DFT results

| crystal | symmetry | case | theory | perpendicular strain ε⊥ along the (001) normal [%] |
|---|---|---|---|---|
| Mo3P | I-42m | +1% (001) biaxial strain | PBE | -0.860 |
| ScInAl2N4 | I-4 | -1% biaxial strain in the (001) plane | PBEsol | 1.384 |
| La2Sb | I4/mmm | -0.8% biaxial strain in the (001) plane | PBEsol | 0.497 |
| RbKMg2F6 | P4/mmm | -2.4% (001) biaxial strain | PBEsol | 1.664 |
| InSc2AlN4 | P-4m2 | +1.5% biaxial strain in the (001) plane | PBEsol | -2.626 |
| Pt3Fe | P4/mmm | +2.4% (001) biaxial strain | PBE | -2.948 |
| SnZrSe4 | I-4 | +1% biaxial strain in the (001) plane | r2SCAN | -1.092 |
| CsAgO | I4/mmm | +2% (001) biaxial strain | PBE | -1.507 |
| Ga6Se7 | P2_1/m | +1.5% (001) biaxial strain | PBEsol | -1.500 |
| In2PAs | P-4m2 | -1.2% (001) biaxial strain | PBEsol | 1.327 |
| cooperite (PtS) | - | +1.5% (001) biaxial strain | PBEsol | -1.251 |
| CoNi2Ge6 | I4/mmm | +1% (001) biaxial strain | PBE | -1.109 |
| rutile VO2 | P42/mnm | +2.4% biaxial strain in the (001) plane | PBE | -1.360 |
| In3PAs2 | I-4m2 | +1.5% (001) biaxial strain | PBEsol | -1.744 |
| KGdIr2Se6 | P4/mmm | +2.4% (001) biaxial strain | PBE | -2.155 |
| HfVO4 | P-42_1m | +2% (001) biaxial strain | PBEsol | -1.239 |
| GeSiO4 | P-42_1m | +2% (001) biaxial strain | PBEsol | -1.054 |
| BaSrNb2O6 | P4/mmm | -0.75% (001) biaxial strain | PBEsol | 0.518 |
| MgZnO2 | P-4m2 | -1% (001) biaxial strain | PBE | 1.492 |
| ZnIn2Se4 | I-4 | +2% (001) biaxial strain | PBE | -1.934 |
| tetragonal ZrO2 | - | -2% (001) biaxial strain | PBE | 0.974 |
| PdSe | P42/m | +1.5% biaxial strain in the (001) plane | PBE | -1.478 |
| CuAu-type CuInSe2 | - | -1% (001) biaxial strain | r2SCAN | 1.327 |
| Zr2Ir | I4/mcm | +0.5% biaxial strain in the (001) plane | r2SCAN | -0.370 |